First-principles data

According to PBEsol+DMFT, RuPtO4 (No. 65) (-1.2% equibiaxial strain in (001)) has a largest lasting moment of a d shell in the paramagnet of 1.198 μB and a largest instantaneous moment of a d shell of 1.809 μB. According to PBEsol+DMFT, Sr2YScNi4Zn2 (C222) (on the lattice of Sr2YScPt4Zn2) has a largest lasting moment of a d shell in the paramagnet of 0.049 μB, a largest instantaneous moment of a d shell of 0.946 μB and a mass enhancement of the quasiparticles of 1.161. At the PBEsol+DMFT level, W3Ti (No. 225) shows a largest lasting moment of a d shell in the paramagnet of 0.118 μB, a largest instantaneous moment of a d shell of 1.587 μB and a mass enhancement of the quasiparticles of 1.046. At the PBEsol+DMFT level, LiZrPdAl (No. 216) shows a largest lasting moment of a d shell in the paramagnet of 0.025 μB and a largest instantaneous moment of a d shell of 0.826 μB. At the PBEsol+DMFT level, PtMn (P4/mmm) (+0.8% uniaxial strain along [001]) shows a largest lasting moment of a d shell in the paramagnet of 3.937 μB and a largest instantaneous moment of a d shell of 4.041 μB. At the PBEsol+DMFT level, Cs2MnI5Br (No. 107) shows a largest lasting moment of a d shell in the paramagnet of 3.743 μB and a largest instantaneous moment of a d shell of 3.913 μB. According to PBEsol+DMFT, Sc3Rh2In3 (P-62m) has a largest lasting moment of a d shell in the paramagnet of 0.034 μB, a largest instantaneous moment of a d shell of 1.167 μB and a mass enhancement of the quasiparticles of 1.026. At the PBEsol+DMFT level, CuHfN2 (I41/amd) shows a largest lasting moment of a d shell in the paramagnet of 0.022 μB, a largest instantaneous moment of a d shell of 0.441 μB and a mass enhancement of the quasiparticles of 1.006. At the PBEsol+DMFT level, Sr2Ni2Si5Ge (Amm2) shows a largest lasting moment of a d shell in the paramagnet of 0.046 μB, a largest instantaneous moment of a d shell of 0.957 μB and a mass enhancement of the quasiparticles of 1.049. According to PBEsol+DMFT, LiHfPdGa (No. 216) has a largest lasting moment of a d shell in the paramagnet of 0.000 μB and a largest instantaneous moment of a d shell of 0.843 μB. At the PBEsol+DMFT level, Nb2MnRu (Fm-3m) shows a largest lasting moment of a d shell in the paramagnet of 0.725 μB, a largest instantaneous moment of a d shell of 2.037 μB and a mass enhancement of the quasiparticles of 1.444. At the PBEsol+DMFT level, Mn2PtGe (No. 123) shows a largest lasting moment of a d shell in the paramagnet of 3.472 μB and a largest instantaneous moment of a d shell of 3.645 μB.